First-principles data

crystal, space group, system, functional, remark, result
Cl_Si at the coincidence interface of tetragonal MoSi2(110) with wurtzite AlN(000-1) terminated by N, -, "substituting on the most compressed Si site, one solute atom per 0.71 nm², matched at 4:9 surface cells, rotated by 0.1°, AlN strained by -2.8% and -3.1%", DFT (r2SCAN), "not checked against measurements; an idealized interface, with no sites tried inside the AlN", E_seg relative to a substitutional site in bulk MoSi2 (negative if bound) -1.33 eV
inward diffusion of Cl at γ-TiAl(110) terminated by Al, -, "indices of the four-atom cell, 1.5 Cl atoms/nm², from its most stable site on the surface to that up to 2.15 Å deep", r2SCAN+rVV10 + harmonic transition-state theory on rescaled rev-vdW-DF2 geometries and vibrations, not checked against measurements; the slab may have a lower magnetic state; the saddle leads to a state with a displaced host atom, "log₁₀ k (T = 200 °C, k in s⁻¹) -34.3; log₁₀ k (T = 300 °C, k in s⁻¹) -26.3; log₁₀ k (T = 400 °C, k in s⁻¹) -20.6"
ordered Ga0.75Al0.25P, "P-43m, cubic", "interstitial Mo atom, an ordered alloy", hybrid DFT (HSE06), a lower state may be missing; less sure for a partly filled d or f shell; this method missed its lab check, ε(+1/+2) − E_v 0.49 eV; E_c − ε(+1/+2) 1.80 eV; ε(0/+1) − E_v 1.08 eV; donor ionization energy (0/+1) 1.20 eV
Mo(110) with half a monolayer of O adsorbed at three-fold hollows in a (2×1) pattern, -, "C atom (bonded to 2 F, and to 2 Mo of the surface) of intact adsorbed CF2, coverage 0.89 per nm²", RPBE ΔSCF on r2SCAN+rVV10 geometries, not checked against measurements, XPS chemical shift of C 1s vs. C bonded to 2 F in CF2(g) (adsorbate-free surface work function added) -6.94 eV